Calculated properties

We ran r2SCAN on Co2WMoTi2Nb2 (P4mm) (SL with (m, n) = (1, 1)) and found that its ΔHf is -0.08 eV/atom.
We ran HSE06 on CuSr2O3 (Immm) and found that its ΔHf is -2.06 eV/atom.
We ran LDA on Ni3Nb2 (P4/nmm) (remark: doubtful: it includes the strain energy of another functional's geometry) and found that its ΔHf is -0.22 eV/atom.
We ran vdW-DF-cx on RuCoCuGa (P4mm) (remark: doubtful: it includes the strain energy of another functional's geometry) and found that its ΔHf is 0.08 eV/atom.